Calculated properties

According to DFT-HSE06, substitutional chromium on the aluminum site in aluminum nitride (charge state +2, total spin 1/2, point group approx. Cs) has a net spin on all the Al atoms of 0.04 electrons, a net spin on all the Cr atoms of 1.09 electrons and a net spin on all the N atoms of -0.12 electrons.
At the RPBE ΔSCF on r²SCAN+rVV10 geometries level, a surface Ti atom (bonded to 5 N, and to N of the adsorbate; level with the adsorbate-free surface's top heavy atom; one of 4 alike) beside the adsorbed product of the step Sn(NMe2)4 → Sn(NMe2)3* + NMe2* on bare TiN(100) (coverage 0.86 per nm²) (remark: its lab check passed, but had no case like this; the product may have lower forms) shows a core-level Ti 2p3/2 binding-energy shift (relative to the substrate's own line) of 0.26 eV.
According to HSE06-D3(BJ)//r²SCAN+rVV10, the reaction H(g) + SiH2Cl* → SiH2* + HCl(g) (abstraction by a radical) at a surface C atom on otherwise H-covered diamond(110) (a neighbouring C bears H, 1.07 nm² cell) (remark: not checked against measurements) has an adsorption energy before reaction (negative if bound) of -0.04 eV, a reaction energy (from the separated reactants to the separated products) of 0.00 eV, a reaction energy (from the separated reactants to the adsorbed products, before desorption) of -0.17 eV and a desorption energy of the gaseous product of 0.17 eV.
At the RPBE//rev-vdW-DF2 level, ring opening of adsorbed cyclo[C(CH3)(NCH3)N(CH3)SiH] to SiHC(CH3)(NCH3)2* on Ni(111) (remark: not checked against measurements) shows a reaction energy (each species adsorbed separately) of 0.84 eV.
At the rev-vdW-DF2 level, atomic H adsorbed on Ru(10-15) precovered with 8.9 NH per nm² (1.35 nm² cell) shows a shortest bond from adsorbate H to surface Ru of 1.78 Å.
According to r²SCAN+rVV10, wurtzite AlN with 16.7% Zn and 16.7% Si on the cation sublattice ((0001) epitaxial film, biaxial strain of 0%, alloy modelled by one Al32Zn8Si8N48 SQS, spatially uniform P reversal passing through hexagonal BN-like layers) (remark: not checked against measurements) has a switching barrier of 509.4 meV per formula unit, an energy of the reversed state relative to the start, with the dopants left in place of 0.0 meV per formula unit and a spontaneous polarization (half the charge switched along c) of 138.2 μC/cm².
According to LAK, an O vacancy in a stack of monoclinic HfO2(010) between TiN(001) electrodes with 7.5 more O per nm² (4.5 Å from the electrode's outer plane at interface 2, in the monoclinic HfO2, at a site bonded to 4 Hf, 9.4×10¹³ per cm²) (remark: one site in one model) has a number of Bader electrons that the electrode gains from the defect of 0.79.
According to r²SCAN+rVV10, a Sn atom (in Br2HOSn; bonded to O and 2 Br, and to 3 O of the surface) of the adsorbed product of the step O-SnBr3* + H2O → O-SnBr2(OH)* + HBr (earlier: SnBr4 binds at O-H and loses Br as HBr) on a-InGaZnO4 functionalized with OH at 6.9 groups/nm² (adsorbate coverage of 0.86 per nm²) (remark: one small patch, and a learned potential made the glass; the surface is metastable, as it has a lower form; the product may have lower forms) has a bond length Sn-O of 2.14 Å, a shortest bond length Sn-Br of 2.50 Å, a longest bond length Sn-Br of 2.54 Å, a shortest bond length Sn-O (to the surface) of 2.10 Å, a longest bond length Sn-O (to the surface) of 2.13 Å and a height above the adsorbate-free surface's top heavy atom of 0.3 Å.
According to CCSD(T)//ωB97X-D3(BJ), the gas-phase dissociative ionization e⁻ + MoCp(NO) → Mo(NO) + Cp⁺ + 2 e⁻ (remark: not checked against measurements; some of this molecule's thresholds have a large triples correction; a ground state's spin is unsure) has a thermochemical threshold energy at 0 K of 12.20 eV.
According to transition-state theory on r²SCAN+rVV10, a single Ni adatom at a close-packed step of Au(100) (remark: this method missed its lab check on barriers) has a rate per path of hopping on the terrace (25 °C) of 0.0014 s⁻¹, a rate per path of hopping on the terrace (100 °C) of 1.8 s⁻¹, a rate per path of hopping on the terrace (250 °C) of 6500 s⁻¹ and a rate per path of hopping on the terrace (400 °C) of 610000 s⁻¹.
According to ωB97M-V/SMD//B3LYP-D4, the aqueous oxidation of the Si-C bond in Si(OH)2F-CH2SiH3, a cluster model of SiC or SiCO, by the HO2⁻ anion (3 additional explicit water molecules, 1 M etchant, stepwise oxidation) (remark: this method missed its lab check; the change with temperature is unreliable; probably too high, as this functional overestimates saddles with a long O-O bond) has a Gibbs energy barrier at 80 °C (largest rise from the reactants or any minimum reached first) of 128.3 kJ/mol and a log10 of the Eyring rate per bond in s⁻¹ (80 °C, 1 mol/L of etchant) of -6.1.
At the PBEsol ΔSCF on r²SCAN+rVV10 geometries level, a C atom (bonded to 2 H, N and C; one of 3 alike) of intact adsorbed NEt3 on bare W(110) (coverage 0.88 per nm²) (remark: not checked against measurements) shows a core-level C 1s binding-energy shift (relative to C bonded to 2 H, N and C in gaseous NEt3, after adding the adsorbate-free surface's work function) of -0.51 eV.
According to DFT-HSE06, substitutional boron on the magnesium site in tetragonal MgZnSe2 [P-4m2, No. 115] (ordered phase of the alloy) has a distance from the B atom to its nearest neighbour, Se (charge +1) of 2.12 Å and a displacement of the B atom from the lattice site (charge +1) of 0.01 Å.
At the rev-vdW-DF2 level, the reaction Rh(MeCp)* + O* → Rh(cyclo[C(CH2)CHCHCHCH])* + OH* on Rh(100) (remark: this method missed its lab check; a ligand is bound by another atom than usual; an adsorbate's ring lies on the surface, and has nearly left its metal; the barrier may be far too high, as the path may not begin at the reactant's lowest pose) shows an activation barrier from the separately adsorbed reactants of 1.10 eV.
At the DD-PBE0 on HSE06 geometries level, the aluminum–nitrogen complex (Al_Zr–N_O) in monoclinic zirconia [P21/c, No. 14] (charge +3, spin 1/2, on the O site with 3 Zr at a mean 2.09 Å, about C1 symmetry, nucleus: Zr with 6 O at 2.01 to 2.28 Å and 1 N at 2.86 Å, 2.86 Å from the atom with the most spin) (remark: the isotropic part is numerically unsure by about 3 MHz; the isotropic part lacks core polarization) shows an isotropic ⁹¹Zr hyperfine coupling a of 4.27 MHz.
At the r²SCAN on PBEsol geometries level, randomly placed Zr atoms on Sc sites in Al3Sc [Pm-3m] (2.9 per 100 lattice sites, or 12% of the Sc sites) shows a rough share of the projected density of states at the Fermi level (on Sc) of 64 %, a rough share of the projected density of states at the Fermi level (on Al) of 28 % and a rough share of the projected density of states at the Fermi level (on Zr) of 8 %.